Computed values

ordered In2S2Te0.5Se0.5 (Imm2) / PBEsol (remark: doubtful) / direction-averaged hole mass m_h (harmonic mean): 3.006 m0
GaBP2 (R3m) / rev-vdW-DF2 / direction-averaged hole mass m_h (harmonic mean): 0.259 m0 / arithmetic mean of the Voigt and Reuss shear moduli: 78.43 GPa / E_Hill: 188.6 GPa / elastic constant C11: 203.7 GPa / elastic constant C12: 48.23 GPa
kesterite-type Li2CuPS4 / SCAN+rVV10 / direction-averaged hole mass m_h (harmonic mean): 1.336 m0
Sr3SSe2 (P-3m1) / PBEsol / direction-averaged hole mass m_h (harmonic mean): 0.458 m0 / arithmetic mean of the Voigt and Reuss shear moduli: 30.82 GPa / E_Hill: 76.08 GPa / elastic constant C11: 86.38 GPa / elastic constant C12: 24.40 GPa
SnPt2S6 (C2/m) / optB88-vdW (remark: doubtful) / direction-averaged hole mass m_h (harmonic mean): 1.213 m0
NaAu3HfTe4 (P-43m) / PBEsol / direction-averaged hole mass m_h (harmonic mean): 0.298 m0
Li2RbPSe2S2 (Fmm2) / r2SCAN / direction-averaged hole mass m_h (harmonic mean): 1.524 m0 / maximum zone-centre vibrational frequency of the computational cell: 541.2 cm^-1 / formation energy referenced to the I-42m phases of Li2RbPS4 and Li2RbPSe4: 4.216 meV per atom
SrCaPCl (P3m1) / LDA (remark: doubtful) / direction-averaged hole mass m_h (harmonic mean): 1.359 m0
Hf2SnS2Se4 (P3m1) / r2SCAN+D3(BJ) / direction-averaged hole mass m_h (harmonic mean): 0.293 m0
Ca4ZnCuO6 (C2/m) / AM05 (remark: doubtful: the gap is so narrow that the bands may be inverted) / direction-averaged hole mass m_h (harmonic mean): 2.158 m0
BiGaS3 (P21/m) / r2SCAN / direction-averaged hole mass m_h (harmonic mean): 1.558 m0
ZnHfF6 (R-3) / r2SCAN (remark: doubtful) / direction-averaged hole mass m_h (harmonic mean): 1.761 m0